Y2Ni2Te [P-6m2] by r2SCAN → G 30.7 GPa, Young's modulus 81.9 GPa, Poisson coefficient 0.34, crystallographic density D_x 6.33 g cm⁻³, B 82.7 GPa, universal anisotropy factor A_U 0.15
gillespite-type BaCrSi4O10 by r2SCAN+U → G 31.5 GPa, Young's modulus 84.9 GPa, Poisson coefficient 0.35, crystallographic density D_x 3.33 g cm⁻³, B 84.2 GPa, universal anisotropy factor A_U 1.4